Simulation summary

gas-phase dissociation Cu(acac)(NCMe)⁻ (rearranged) → Cu(acac)⁻ + MeCN, NCMe: acetonitrile, acac: acetylacetonato by ωB97M-V//ωB97X-D3(BJ) (remark: not checked against measurements; the ion may have a lower form) → 0 K dissociation energy 0.87 eV
gas-phase dissociation Fe(dmbd)(CO)3⁺ → Fe(dmbd)(CO)2 + CO⁺, dmbd: 2,3-dimethylbutadiene by ωB97M-V//ωB97X-D3(BJ) (remark: not checked against measurements; the double hybrid and the other functionals disagree; a ground state's spin is unsure) → 0 K dissociation energy 8.75 eV
gas-phase dissociation GaMe3(thf)⁻ (in loosely held pieces) → GaMe2(thf) + CH3⁻, thf: tetrahydrofuran by ωB97M-V//ωB97X-D3(BJ) (remark: not checked against measurements; the ion is at best metastable; a dipole-bound anion wouldn't show in this basis) → 0 K dissociation energy 2.78 eV
gas-phase dissociation SeH(NHtBu)⁻ (in loosely held pieces) → Se(NHtBu) + H⁻ by ωB97M-V//ωB97X-D3(BJ) (remark: not checked against measurements) → 0 K dissociation energy 2.34 eV
the gas-phase dissociation Nb(SiMe3)Cl4⁺ (rearranged) → NbCl4⁺ + SiMe3 by ωB97M-V//ωB97X-D3(BJ) (remark: not checked against measurements) → 0 K dissociation energy 2.94 eV
the gas-phase dissociation AsH2(hmds)⁻ (in loosely held pieces) → AsH2 + hmds⁻, hmds: bis(trimethylsilyl)amido by ωB97M-V//ωB97X-D3(BJ) (remark: not checked against measurements) → 0 K dissociation energy 0.41 eV
gas-phase dissociation Pt(NH2)(acac)⁺ → Pt(acac)⁺ + NH2, acac: acetylacetonato by ωB97M-V//ωB97X-D3(BJ) (remark: not checked against measurements) → 0 K dissociation energy 3.01 eV
gas-phase dissociation AlCl2(hmds)⁻ → AlCl(hmds)⁻ + Cl, hmds: bis(trimethylsilyl)amido by ωB97M-V//ωB97X-D3(BJ) (remark: not checked against measurements) → 0 K dissociation energy 3.95 eV
gas-phase dissociation SiCl3(hfac)⁻ → SiCl3 + hfac⁻, hfac: hexafluoroacetylacetonato by ωB97M-V//ωB97X-D3(BJ) (remark: not checked against measurements) → 0 K dissociation energy 3.12 eV
gas-phase dissociation SnH3(hmds)⁻ → SnH3 + hmds⁻, hmds: bis(trimethylsilyl)amido by ωB97M-V//ωB97X-D3(BJ) (remark: not checked against measurements) → 0 K dissociation energy 0.92 eV
the gas-phase dissociation MgCp(iPr)⁺ → MgCp + iPr⁺ by ωB97M-V//ωB97X-D3(BJ) (remark: not checked against measurements) → 0 K dissociation energy 2.26 eV
gas-phase dissociation CoCp(CO)(CNMe)⁻ → Co(CO)(CNMe)⁻ + Cp, CNMe: methyl isocyanide by ωB97M-V//ωB97X-D3(BJ) (remark: not checked against measurements; the double hybrid and the other functionals disagree; spin-contaminated; a ground state's spin is unsure) → 0 K dissociation energy 2.86 eV